Simulation summary

Cu₃RuY₄, film with its surfaces parallel to the (110) planes, around 7 angstroms thick, outermost copper swapped out for zinc by hybrid DFT (HSE06) (remark: doubtful) -> density of states within about 0.2 eV of the Fermi level 0.745 states/eV per atom
HfAs(001) surface (Cmcm, orthorhombic), t_film = 10.9 Å by r2SCAN+SOC -> density of states within about 0.2 eV of the Fermi level 0.448 states/eV per atom
Ni₅Cr(110) surface (P4/mmm, tetragonal), t_film = 8.6 Å by DFT (PBEsol) (remark: doubtful) -> density of states within about 0.2 eV of the Fermi level 1.576 states/eV per atom, spin polarisation near the Fermi level -46.91 %, largest spin moment on one atom 2.214 μB
GaCu₂AgSc₄(101̄0) surface (R3̄m, rhombohedral), t_film = 5.4 Å by r2SCAN+D3(BJ) -> density of states within about 0.2 eV of the Fermi level 0.775 states/eV per atom
Hf4ZnInC2 (P-6m2) by DFT (PBEsol) -> density of states within about 0.2 eV of the Fermi level 0.548 states/eV per atom, shear modulus (Hill average) 74.33 GPa, Young's modulus (Hill average) 188.5 GPa, elastic constant C11 281.7 GPa, elastic constant C12 84.49 GPa, elastic constant C13 65.21 GPa
Sc5Fe (C2/m), (100) surface, 5.1 Å film by DFT (PBEsol) -> density of states within about 0.2 eV of the Fermi level 1.568 states/eV per atom
Zr₆CO₂, film with its surfaces parallel to the (101̄0) planes, thickness t ≈ 15 Å (ordered-cell indices) by HSEsol -> density of states within about 0.2 eV of the Fermi level 0.547 states/eV per atom
Al₅Cu₂NiIr₂ (Amm2, orthorhombic) by DFT (PBEsol) -> density of states within about 0.2 eV of the Fermi level 0.287 states/eV per atom, shear modulus (Hill average) 51.19 GPa, Young's modulus (Hill average) 140.3 GPa, Poisson's ratio (Hill average) 0.370, longitudinal speed of sound in a polycrystal 5.229 km/s, transverse speed of sound in a polycrystal 2.374 km/s